* Sr3As2 (space group P-3m1, trigonal): PBEsol directionally averaged hole effective mass (harmonic mean) 0.255 mₑ, arithmetic mean of the Voigt and Reuss shear moduli 17.51 GPa, Hill Young's modulus EH 45.22 GPa, C11 67.75 GPa, C12 30.94 GPa
* SrMgCdH6 (space group P312, trigonal): PBEsol directionally averaged hole effective mass (harmonic mean) 0.591 mₑ, arithmetic mean of the Voigt and Reuss shear moduli 16.91 GPa, Hill Young's modulus EH 44.19 GPa, highest zone-center phonon frequency of the computed cell 1305 1/cm, VRH Poisson's ratio 0.306, aggregate compressional wave velocity VP 4.340 km/s
* Cu6AsN (space group Fm-3m, cubic): r2SCAN directionally averaged hole effective mass (harmonic mean) 0.357 mₑ, highest zone-center phonon frequency of the computed cell 627.0 1/cm
* LiCdPO4 (space group I-4): PBEsol directionally averaged hole effective mass (harmonic mean) 3.586 mₑ, arithmetic mean of the Voigt and Reuss shear moduli 20.62 GPa, Hill Young's modulus EH 55.57 GPa, C11 86.50 GPa, C12 45.32 GPa